According to r2SCAN+D3(BJ)-ATM, AuRhF4 in Cmmm has a cell volume per atom of 15 Å^3/atom. According to HSE06, Mg$_5$Y in P2/m has a cell volume per atom of 25 Å^3/atom. At the HSE06 level, LiTiZnGa in Pmmm shows a cell volume per atom of 15 Å^3/atom. At the MACE-MPA-0 (machine-learned potential) level, Rh$_4$Ni in Immm shows a cell volume per atom of 14 Å^3/atom.